W2Se3S (Cm), +2.4% biaxial strain in the (001) plane by r2SCAN+D3(BJ) → lattice parameter along the a axis 11.59 angstrom, lattice constant b 6.689 angstrom, lattice parameter c 7.462 angstrom, ρ 8.516 g/cc, nearest-neighbor distance averaged over all atoms 2.482 angstrom, minimum first-shell distance around W 2.419 angstrom
La4CoZnO8 (Cmmm) by PBE+U → lattice parameter along the a axis 5.548 angstrom, lattice constant b 12.73 angstrom, lattice parameter c 5.548 angstrom